DFT results

short-circuited TiN(111)/Hf0.5Zr0.5O2(001)/TiN(111) capacitor with a polar Pca2_1 film and Ti-terminated electrodes, 8 cation planes thick, ordered alloy, rock-salt TiN strained to fit the film, abrupt single-domain model, polarization counted from cubic fluorite, with 1/2 N added for each outermost cation at its top interface, at the bottom electrode
functional: PBEsol with a finer k-mesh on r2SCAN+rVV10 geometries
remark: the same calculation in r2SCAN+rVV10 missed its lab check; a band edge is near the Fermi level in r2SCAN+rVV10, so carriers may spill into the film; electrons in the film probably pin an interface's barrier; includes any change in the interface's bonding
Φn(P away from electrode) − Φn(P toward electrode): 0.41 eV